Calculated properties

rev-vdW-DF2 run on dissociation of adsorbed CHNH into adsorbed CNH and H on Mo/N-terminated β-Mo2N(001) finished: d(C–H) at the transition state for the bond being cleaved = 1.55 Å, abs(ν_imag) at the TS, rigid slab = 765 cm^-1, q_ads(TS), net Bader charge = -1.15 e, E_ZPE(TS) − E_ZPE(IS) = -0.13 eV